Simulation summary

compound & space group & case & functional & result & experiment \\
\hline
Al$_{3}$Co$_{3}$Nb$_{2}$TaLi$_{3}$ & Cc, #9 & - & r2SCAN & mass per unit volume 6.654 g/cm³; mean distance to the closest neighbouring atom 2.496 Å; lattice constant a 7.390 Å; b 12.66 Å; c lattice constant 7.337 Å; β (conventional cell) 110.2 ° & - \\
Mo$_{4}$Ti & C2/m, #12 & - & AM05 & density of states within about 0.2 eV of the Fermi energy 0.617 states/eV per atom & - \\
HfNbAg & I4mm & - & MACE-MPA-0 (machine-learned potential) & lowest zone-centre optic mode frequency (negative when imaginary) 80.29 cm⁻¹ & - \\
Cd$_{4}$SSe$_{3}$ & Pmm2, #25 & - & r2SCAN+rVV10 & directional harmonic mean hole mass ⟨1/m$_{h}$*⟩⁻¹ 0.273 m0 & - \\
In$_{3}$Hg$_{2}$Li$_{3}$Se$_{8}$ & P$\bar{4}$, #81 & - & PBEsol & elastic Debye temperature θ$_{D}$ 174.0 K & - \\
C10H14MgN4O8 & P-1 & +0.75% biaxial strain in the (001) plane & r2SCAN+D3(BJ)-ATM & theoretical bandgap 3.5 eV & - \\
NiPtCoFe & P2/m, #10 & +2% biaxial strain in the (100) plane & PET-OMat-S (machine-learned potential) & cell volume per atom 13 Å^3/atom & - \\
NiPtTi$_{2}$Si$_{2}$ & R3m, #160 & -1.2% uniaxial strain along [11-20] & HSE06 & theoretical lowest direct band-gap energy E$_{dir}$ 1.750 eV; median photon energy hν for optical transitions 3.499 eV & - \\
YCuZnGa2 & I4mm & - & PET-OMat-S (machine-learned potential) & elastic tensor component C$_{44}$ 45.73 GPa; ν (Hill average) 0.314; polycrystalline P-wave velocity 4.380 km s⁻¹; polycrystalline transverse sound velocity 2.280 km s⁻¹; elastic Debye temperature θ$_{D}$ 290.3 K & - \\
IrFe$_{3}$N & Pm$\bar{3}$m, #221 & - & PBEsol & cell volume per atom 11 Å^3/atom & - \\
Cu$_{2}$BeGeSe$_{4}$ & I$\bar{4}$2m, #121 & - & LDA & density of states within about 0.2 eV of the Fermi energy 0.099 states/eV per atom & - \\
PdFeS$_{2}$ & P$\bar{6}$m2, #187 & - & r2SCAN & net magnetization 0.6 Bohr magnetons per atom & - \\
LaGaH4F2 & I4/mmm & on the lattice of LuGaH4F2 & r2SCAN & theoretical lowest direct band-gap energy E$_{dir}$ 2.751 eV & - \\
HgSn$_{4}$S$_{5}$ & R$\bar{3}$m, #166 & - & MACE-MPA-0 (machine-learned potential) & E$_{form}$ -0.3 eV/atom & - \\
Al4SiC4 & P63mc & -2% biaxial strain in the (0001) plane & r2SCAN & directional harmonic mean hole mass ⟨1/m$_{h}$*⟩⁻¹ 1.033 m0; E$_{strain}$ 14.54 meV/atom; average in-plane stress (σ$_{xx}$ + σ$_{yy}$)/2 (tensile > 0) -10.79 GPa & - \\
SBr$_{3}$ & Cm, #8 & - & r2SCAN+D3(BJ) & cell volume per atom 30 Å^3/atom & - \\
C$_{4}$H$_{6}$N$_{2}$Se$_{3}$ & P2$_{1}$/c, #14 & - & PET-MAD-S 1.6+D3(BJ) (machine-learned potential) & E$_{form}$ 0.1 eV/atom & - \\
Zn6S2Se3Te & Pm & - & HSE06@PBE & theoretical bandgap 1.8 eV & - \\
Sc$_{2}$S$_{2}$Se & Immm, #71 & +3% shear strain between [001] and [100] & WC & directional harmonic mean hole mass ⟨1/m$_{h}$*⟩⁻¹ 0.327 m0 & - \\
full-Heusler SnCo$_{2}$Sc & - & - & LDA & net magnetization 0.3 Bohr magnetons per atom & saturation moment per atom 0.255 μB (at 4.2 or 5 K) \\
Sn$_{4}$AgAu$_{2}$ & R$\bar{3}$m, #166 & at 6 GPa & r2SCAN & density of states within about 0.2 eV of the Fermi energy 0.358 states/eV per atom & - \\
BaSr5Au4Zn4As8 & C2/m & - & r2SCAN & cell volume per atom 24 Å^3/atom & - \\
Nb$_{3}$TaN$_{4}$ & C2/m, #12 & - & rev-vdW-DF2 & density of states within about 0.4 eV of the Fermi energy 0.204 states/eV per atom & - \\
Mn$_{4}$WTa$_{5}$ & P4/mmm, #123 & - & SevenNet-l3i5 (machine-learned potential) & K$_{0}$ 259 GPa & - \\
Pd$_{12}$V$_{2}$TiTa & I4/mmm, #139 & - & r2SCAN-L & density of states within about 0.4 eV of the Fermi energy 0.530 states/eV per atom; maximum spin magnetic moment on a single atom 1.761 Bohr magnetons & - \\
Ni$_{3}$Ti$_{3}$Ge$_{2}$Si & Imm2, #44 & - & HSE06 & theoretical lowest direct band-gap energy E$_{dir}$ 1.119 eV & - \\
Al$_{3}$Ni$_{3}$Ru$_{2}$Si$_{2}$ & Amm2, #38 & - & PBEsol & cell volume per atom 12 Å^3/atom & - \\
CS$_{2}$ (carbon bisulfide) & P4$_{2}$/mnm, #136 & at 4 GPa & HISS & electron effective mass m* 0.70 m0 & - \\
Cd$_{5}$ZrSc$_{4}$ & P4/mmm, #123 & - & PET-OMAD-S (machine-learned potential) & K$_{0}$ 75 GPa & - \\
Fe4Co4PtNi & Amm2 & -4.5% uniaxial strain along [001] & PBEsol & density of states within about 0.2 eV of the Fermi energy 1.172 states/eV per atom; spin polarization around the Fermi energy -36.08 %; maximum spin magnetic moment on a single atom 2.587 Bohr magnetons; applied uniaxial stress (σ > 0 for tension) -5.447 GPa & - \\
Rh$_{5}$Ta$_{4}$P$_{5}$ & I$\bar{4}$, #82 & at 4 GPa & r2SCAN & cell volume per atom 17 Å^3/atom & - \\
BiLa$_{4}$Mg$_{4}$As$_{3}$O$_{2}$ & Amm2, #38 & - & r2SCAN & E$_{form}$ -1.6 eV/atom & - \\